Computed values

| formula | space group | theory | calculated E_gap [eV] |
|---|---|---|---|
| Na7LiCd4SnGe3S16 | #1 | HSE06 | 3.42 |
| LaHf4Mo2 | Cmmm | r²SCAN | 0.00 |
| magnesium beryllium telluride MgBeTe2 | #33 | r²SCAN | 2.97 |
| zinc cobalt manganese oxide Zn2CoMnO4 | #156 | r2SCAN+U | 0.72 |